Simulation summary

At the r2SCAN on r2SCAN+rVV10 geometries level, bulk layered hexagonal (P63/mmc) GaN (remark: not checked against measurements) shows an energy relative to the bulk wurtzite (P63mc) phase of 498.2 meV per cation.